DFT results

* PdNiAgIn$_{2}$ (P3m1), at a pressure of 8 GPa: r2SCAN resistivity times mean free path, ρλ (along c) 9.602 10⁻¹⁶ Ω m²
* InTiGa$_{2}$ (P4/mmm): r2SCAN volume 17.4 Å³ per atom
* FeSb$_{2}$ (Pnnm): LDA density of states within about 0.2 eV of the Fermi level 0.490 states/eV per atom
* CGe$_{2}$Pb$_{2}$Si$_{3}$ (C2): r2SCAN density of states within about 0.4 eV of the Fermi level 0.084 states/eV per atom, highest zone-centre vibration of the computed cell 771.7 cm⁻¹, energy of mixing from CGe2Si5 and CGe2Pb5 in the I-42m structure 84.52 meV/atom